Simulation summary

low-density a-InGaZnO4 (ρ = 5.24 g/cm³), Ga atom (neighbours O at 1.82, 1.85 and 1.93 Å; H at 1.55 Å; nearest metal In at 3.00 Å; 1.55 Å from the defect) at an O vacancy holding two H (charge 0; as two H on metals; the missing O was bonded to 2 Ga and 1 Zn; nearest metals Ga at 1.9 Å, Zn at 2.1 Å, Ga at 2.2 Å, In at 3.4 Å and Ga at 3.7 Å)
functional: r²SCAN ΔSCF
remark: not checked against measurements; a learned potential made the glass
Ga 2p core-level binding energy shift relative to the Ga average in the defect-free film: 0.26 eV

beta-gallium sesquioxide, oxygen-site fluorine next to oxygen-site carbon (FO–CO), charge +1, on the O site with 3 Ga at 1.84 to 1.94 Å, atom: Ga with 4 O at 1.93 to 2.24 Å, 1 C at 1.95 Å and 1 F at 2.26 Å, 2.0 Å from the defect
functional: PBEsol ΔSCF on r²SCAN geometries
remark: such values missed their lab check, which had only other elements
Ga 2p BE shift referenced to the same crystallographic site in the pristine host: 0.25 eV
Ga 2p BE shift referenced to the mean over Ga sites in the pristine host: 0.19 eV